FeZn<sub>3</sub> [P4/mmm] by r2SCAN + spin-orbit coupling → magnetocrystalline anisotropy constant 0.064 MJ/m³, magneto-crystalline anisotropy energy E<sub>MCA</sub> 0.021 meV per magnetic atom, μ₀H_K 0.27 T, hardness parameter κ 0.48, theoretical limit of the magnetic energy product (BH)_max 67 kJ/m³
TbVO<sub>3</sub> [P2<sub>1</sub>/c] by r2SCAN+U shifted to the HSE06 gap → refractive index n<sub>b</sub> at 589 nm 2.18, 589 nm refractive index for polarization 3° off the c-axis 2.19, principal refractive index at 589 nm (axis close to the bc-plane normal) 2.37
BaAuSi [P2<sub>1</sub>3] by r2SCAN → magnitude of the Au quadrupole coupling constant 555 MHz, max. NQR freq. (Au) 278 MHz
o-silicon phosphide by r2SCAN + spin-orbit coupling → intrinsic a-axis conductivity per unit relaxation time (σ<sub>a</sub>/τ) at T = 600 K 1.3e-05 ×10¹⁸ per Ω m s, undoped electrical conductivity over relaxation time along the b axis at 600 K 9.9e-06 ×10¹⁸ per Ω m s, intrinsic c-axis conductivity per unit relaxation time (σ<sub>c</sub>/τ) at T = 600 K 7.3e-06 ×10¹⁸ per Ω m s
wolframite indium niobate, Ti<sub>Nb</sub>, at the chemical potential limit most favorable to the defect by r2SCAN with HSE06 band edges (remark: further charges may be stable) → formation energy for E<sub>F</sub> in the middle of the band gap 0.53 eV
Ce<sub>4</sub>PuO<sub>10</sub> [I4/mmm] by r2SCAN → μ_Pu 3.61 μ_B
Y5Rh4Ir [P4/mmm] by r2SCAN → universal anisotropy index A^U 0.16
AgHg<sub>6</sub>F<sub>12</sub> [R-3] by r2SCAN → electric field gradient (EFG) V<sub>zz</sub> at mercury nuclei -5.43 ×10²¹ V/m², (V<sub>xx</sub> − V<sub>yy</sub>)/V<sub>zz</sub> at the Hg site 0.82, magnitude of the Hg quadrupole coupling constant 50.8 MHz, max. NQR freq. (Hg) 28.1 MHz
TlCrGeCl<sub>6</sub> [P312] by r2SCAN + spin-orbit coupling → m<sub>orb</sub>(Cr) for M ∥ [1 0 −0.03] -0.018 μ_B, μ<sub>orb</sub> of Cr (spins ∥ [120]) -0.018 μ_B
Na<sub>5</sub>Nd<sub>4</sub>Si<sub>4</sub>O<sub>16</sub>F [I-4], at 300 kelvin by r2SCAN → heat-capacity-weighted anharmonic phonon linewidth as a percentage of frequency 5.9
Mg<sub>4</sub>P<sub>6</sub>ON<sub>12</sub> [I-43m], at 300 kelvin by r2SCAN → 50% quantile of the κ<sub>L</sub>-weighted phonon frequency distribution 79 1/cm, 90% quantile of the κ<sub>L</sub>-weighted phonon frequency distribution 188 1/cm
In<sub>0.4375</sub>Al<sub>0.5625</sub>P/GaAs<sub>0.625</sub>P<sub>0.375</sub> interface, pseudomorphic on GaAs(001) by HSE06 + spin-orbit coupling → conduction band offset (GaAs<sub>0.625</sub>P<sub>0.375</sub> relative to In<sub>0.4375</sub>Al<sub>0.5625</sub>P) 0.040 eV
Al2O3 [Pbcn], Ti on Al's site, in the growth that favours it most by r2SCAN with HSE06 band edges → formation energy for E<sub>F</sub> in the middle of the band gap 0.67 eV
amorphous Ge<sub>8</sub>Sb<sub>21</sub>Se<sub>65</sub>Si<sub>6</sub> by r2SCAN+D3 (remark: a learned potential made the glass) → calculated energy gap excluding band tails 1.835 eV
Cr<sub>2</sub>S<sub>3</sub> (chromium sesquisulfide) [P2<sub>1</sub>/m] by r2SCAN → AFM–PM transition temperature T<sub>N</sub> 122 K, Curie–Weiss θ -20 K, fastest spin-wave speed 8.2 km s⁻¹, lowest spin-wave speed c<sub>min</sub> 1.5 km s⁻¹ [lab value: Cr2S3 (phase not stated): Néel temperature 122 K; Cr2S3 (β, R-3): Curie-Weiss temperature -636 K]
tetragonal lanthanum oxyfluoride, Co<sub>La</sub>, at the chemical potential limit most favorable to the defect by r2SCAN with HSE06 band edges → defect formation energy at the valence band maximum (q = +1) -0.41 eV, defect formation energy at the valence band maximum (q = 0) 1.19 eV
CrFeIr2 [P4/mmm] by r2SCAN → electric field gradient (EFG) V<sub>zz</sub> at iridium nuclei 9.98 ×10²¹ V/m², (V<sub>xx</sub> − V<sub>yy</sub>)/V<sub>zz</sub> at the Ir site 0.00, magnitude of the Ir quadrupole coupling constant 197 MHz, max. NQR freq. (Ir) 98.4 MHz
Rb<sub>2</sub>CuAuI<sub>6</sub> [C2/m] by r2SCAN+rVV10 → electric field gradient (EFG) V<sub>zz</sub> at gold nuclei 7.58 ×10²¹ V/m², (V<sub>xx</sub> − V<sub>yy</sub>)/V<sub>zz</sub> at the Au site 0.08, magnitude of the Au quadrupole coupling constant 100 MHz, max. NQR freq. (Au) 50.2 MHz
Cu<sub>2</sub>C<sub>2</sub>N<sub>3</sub>H<sub>2</sub>Br<sub>2</sub> [C2/c] by r2SCAN shifted to the HSE06 gap → direct optical absorption coefficient α at λ = 589 nm 35 per μm, photovoltaic efficiency limit of a 0.5 μm film from direct optical transitions 27.3 %
YHfSn [P4/nmm] by r2SCAN → bulk modulus K 82 GPa
YScIrO<sub>6</sub> [P-31c] by r2SCAN + spin-orbit coupling → magnetocrystalline anisotropy constant 5.01 MJ/m³, magneto-crystalline anisotropy energy E<sub>MCA</sub> 3.6 meV per magnetic atom
MnNi<sub>2</sub>Al<sub>5</sub> [I4/mmm] by r2SCAN + spin-orbit coupling → magnetocrystalline anisotropy constant -0.011 MJ/m³, magneto-crystalline anisotropy energy E<sub>MCA</sub> -0.0071 meV per magnetic atom
LiYF<sub>4</sub> (yttrium lithium fluoride) [I4<sub>1</sub>/a] by BEEF-vdW → longitudinal sound velocity 5.68 km s⁻¹, transverse sound velocity v<sub>t</sub> 3.00 km s⁻¹, Debye temperature θ<sub>D</sub> 427 K
V<sub>5</sub>Fe<sub>2</sub> [C2/m] by r2SCAN + spin-orbit coupling → μ<sub>orb</sub> of Fe (spins ∥ [301]) 0.037 μ_B, μ<sub>orb</sub> of Fe (spins ∥ b) 0.035 μ_B
Y<sub>2</sub>PtAuIn<sub>4</sub> [Amm2] by r2SCAN → electric field gradient (EFG) V<sub>zz</sub> at platinum nuclei 12.2 ×10²¹ V/m², (V<sub>xx</sub> − V<sub>yy</sub>)/V<sub>zz</sub> at the Pt site 0.09, electric field gradient (EFG) V<sub>zz</sub> at gold nuclei 11.4 ×10²¹ V/m², (V<sub>xx</sub> − V<sub>yy</sub>)/V<sub>zz</sub> at the Au site 0.44, magnitude of the Au quadrupole coupling constant 151 MHz, max. NQR freq. (Au) 77.8 MHz
MnOF<sub>2</sub> [P-1] by HSE06 → calculated minimum direct band gap 3.72 eV
Ti<sub>6</sub>Pd<sub>5</sub>Sn [Cmmm] by r2SCAN → AFM–PM transition temperature T<sub>N</sub> 104 K, mean-field critical temperature 296 K, Curie–Weiss θ 272 K
VFeCoRh [I-4m2] by r2SCAN → universal anisotropy index A^U 1.9
BaAlGeH [P3m1], at 600 kelvin by r2SCAN → four-phonon scattering as a percentage of all scattering of heat-carrying phonons 19
Pt(111) on MoN(10−11) (δ-MoN structure) by r2SCAN+rVV10 (remark: this method failed its lab check) → contact angle 50 degrees
Sc<sub>3</sub>FeRh<sub>4</sub> [P4/mmm] by r2SCAN + spin-orbit coupling → orbital moment μ<sub>L</sub> of Fe for spins parallel to the a axis 0.061 μ_B
Ir<sub>0.75</sub>Ti<sub>0.25</sub>O<sub>2</sub> [P4<sub>2</sub>/mnm], chemically disordered alloy by r2SCAN → site-averaged size of the atomic-sphere spin moment on iridium 0.09 μ_B